Simulation summary

| Crystal | Case | Functional | Remark | Result |
|---|---|---|---|---|
| the reaction RuH* → Ru* + H* on Al-terminated RuAl(100) | - | r²SCAN+rVV10//rev-vdW-DF2 | the same calculation in rev-vdW-DF2 missed its lab check | activation barrier from the adsorbed reactant 0.80 eV |
| the reaction CH3CH2CH2C* → CH3CH2CHC* + H* on Si-terminated NbSi2(10-12) | - | RPBE//rev-vdW-DF2 | - | activation barrier from the adsorbed reactant 1.10 eV |
| SiClF$_{2}$* → SiF$_{2}$* + Cl* on the Si-terminated C54-TiSi$_{2}$(111) surface | - | optB88-vdW//rev-vdW-DF2 | the same calculation in rev-vdW-DF2 missed its lab check; the saddle has no imaginary mode on a rigid slab | activation barrier from the adsorbed reactant 0.32 eV |
| surface reaction Al(C$_{2}$H$_{5}$)(acac)(ads) → Al(C$_{2}$H$_{5}$)(ads) + acac(ads) on Al/Ni-terminated NiAl(110) | acac: acetylacetonate | r²SCAN+rVV10//rev-vdW-DF2 | the same calculation in rev-vdW-DF2 missed its lab check | activation barrier from the adsorbed reactant 1.22 eV |
| reaction Mo(CH2CHCH2)(Cp)* → Mo(CH2CHCH2)* + (Cp)* on Mo(111) | - | r²SCAN+rVV10//rev-vdW-DF2 | the same calculation in rev-vdW-DF2 missed its lab check; DFT didn't follow the whole path | activation barrier from the adsorbed reactant 1.05 eV |
| the reaction OH* → H* + O* on Ru(0001) precovered with 5.9 I per nm² | 1.02 nm² cell | rev-vdW-DF2 | this method missed its lab check on clean surfaces' barriers | activation barrier from the adsorbed reactant 1.25 eV; reverse activation barrier from the separately adsorbed products 1.47 eV; energy of the transition state less that on the clean surface, both relative to the gas 0.72 eV |
| hydrogen transfer from adsorbed CH$_{2}$N to the N-terminated ε-TaN(10$\bar{1}$1) surface to form adsorbed HCN | - | RPBE//rev-vdW-DF2 | - | activation barrier from the adsorbed reactant 0.64 eV |
| elementary step CCCCC* → CCC* + C2* on Al$_{3}$Sc(111) with mixed Al/Sc termination | - | RPBE//rev-vdW-DF2 | the surface itself rearranges | activation barrier from the adsorbed reactant 1.50 eV |
| the reaction AlH2I* → AlHI* + H* on Al/Ir-terminated IrAl(110) | - | optB88-vdW//rev-vdW-DF2 | the same calculation in rev-vdW-DF2 missed its lab check; a bond is so stretched that an adsorbate may be little more than its pieces | activation barrier from the adsorbed reactant 0.11 eV |
| the reaction Rh(EtCp)(chd)* → Rh(cyclo[CH2CHCHCHCHCH])(EtCp)* + H* on Rh(111) | chd: 1,3-cyclohexadiene | RPBE//rev-vdW-DF2 | the reactant is unbound in this method, so this means little | activation barrier from the adsorbed reactant 0.61 eV |
| elementary step SiH$_{3}$SiH$_{2}$* + * → SiH$_{3}$* + SiH$_{2}$* on W(110) | - | r²SCAN+rVV10//rev-vdW-DF2 | the same calculation in rev-vdW-DF2 missed its lab check; an adsorbate has partly split; the path may rise further; the barrier may be far too high, as the path may not begin at the reactant's lowest pose; only an estimate, as no saddle converged; further bonds break past the saddle | activation barrier from the adsorbed reactant 2.50 eV |
| the reaction SiH3N(C(CH3)(NCH3))(CH3)* → Me-amd* + SiH3* on Sc/Si-terminated ScSi(010) (axes c < a < b) | Me-amd: N,N'-dimethylacetamidinate | rev-vdW-DF2 | this method missed its lab check; it probably has a faster way to split | activation barrier from the adsorbed reactant 0.16 eV; energy of the transition state relative to the gas-phase reactant -2.20 eV |
| H loss from C$_{6}$H$_{6}$* to give H* and cyclic CCHCHCHCHCH* on Ir(111) | - | optB88-vdW//rev-vdW-DF2 | the same calculation in rev-vdW-DF2 missed its lab check | activation barrier from the adsorbed reactant 1.29 eV; energy of the transition state relative to the gas-phase reactant -0.75 eV |
| loss of one H atom from adsorbed CH$_{3}$CH(CH$_{3}$)O to the N/Ti-terminated TiN(100) surface, leaving CH$_{3}$C(CH$_{3}$)O* and H* | - | r²SCAN+rVV10//rev-vdW-DF2 | the same calculation in rev-vdW-DF2 missed its lab check | activation barrier from the adsorbed reactant 1.38 eV |
| reaction Mo((CH3)3CN)2(N(CH3)2)2(NH3)* → Mo((CH3)3CN)2(N(CH3)2)(NH3)* + N(CH3)2* on Mo/N-terminated β-Mo2N(001) | - | r²SCAN+rVV10//rev-vdW-DF2 | the same calculation in rev-vdW-DF2 missed its lab check; the program warned about an electronic state | activation barrier from the adsorbed reactant 0.85 eV |
| reaction Al(CH3)(Cp)* → Al(CH3)* + (Cp)* on Al/Co-terminated CoAl(110) | - | optB88-vdW//rev-vdW-DF2 | the same calculation in rev-vdW-DF2 missed its lab check | activation barrier from the adsorbed reactant 0.51 eV |
| bond cleavage in adsorbed CH$_{2}$CH yielding C$_{2}$H$_{2}$* + H* on the Mo/Si termination of tetragonal MoSi$_{2}$(110) | - | RPBE//rev-vdW-DF2 | - | activation barrier from the adsorbed reactant 0.41 eV |
| elementary step cyclo[CH$_{2}$CH$_{2}$CH$_{2}$CH$_{2}$CH$_{2}$CH$_{2}$CH$_{2}$CH$_{2}$]* → cyclo[CH$_{2}$CH$_{2}$CH$_{2}$CH$_{2}$CH$_{2}$CH$_{2}$CH$_{2}$CH]* + H* on the Cu(111) surface | - | optB88-vdW//rev-vdW-DF2 | the same calculation in rev-vdW-DF2 missed its lab check | activation barrier from the adsorbed reactant 1.62 eV; energy of the transition state relative to the gas-phase reactant 0.84 eV |
| cyclo[CCHCHCHCH]* → cyclo[CCCHCHCH]* + H* on Al/Rh-terminated RhAl(110) | - | rev-vdW-DF2 | this method missed its lab check | activation barrier from the adsorbed reactant 0.58 eV |
| cleavage of hydrogen from surface-bound COOH, with CO$_{2}$ and H both staying adsorbed, on CoSi$_{2}$(111) terminated by silicon | - | RPBE//rev-vdW-DF2 | - | activation barrier from the adsorbed reactant 1.07 eV |
| cleavage of iodine from surface-bound SiI$_{3}$N(CH$_{3}$)$_{2}$, with SiI$_{2}$N(CH$_{3}$)$_{2}$ and I both staying adsorbed, on Mo$_{3}$Si(110) terminated by silicon | - | RPBE//rev-vdW-DF2 | an adsorbate has partly split; DFT didn't follow the whole path; the reactant is unbound in this method, so this means little; the top lies below the separated reactants or products | activation barrier from the adsorbed reactant -0.09 eV |
| dissociation of adsorbed HN(CH$_{3}$)$_{2}$ into adsorbed N(CH$_{3}$)$_{2}$ and an adsorbed H atom on Si-terminated PtSi(011) (axes b < a < c) | - | optB88-vdW//rev-vdW-DF2 | the same calculation in rev-vdW-DF2 missed its lab check | activation barrier from the adsorbed reactant 0.92 eV; energy of the transition state relative to the gas-phase reactant -0.77 eV |
| the reaction AlCpCl* → AlCl* + (Cp)* on Al-terminated γ-TiAl(110) | - | optB88-vdW//rev-vdW-DF2 | the same calculation in rev-vdW-DF2 missed its lab check; the saddle has no imaginary mode on a rigid slab | activation barrier from the adsorbed reactant 0.41 eV |
| fragmentation of adsorbed Al(CH₃O)Cl₂ into AlCl₂ and CH₃O adspecies on Al-terminated Al₃Ta(110) | - | rev-vdW-DF2 | this method missed its lab check | activation barrier from the adsorbed reactant 0.92 eV; energy of the transition state relative to the gas-phase reactant -1.91 eV |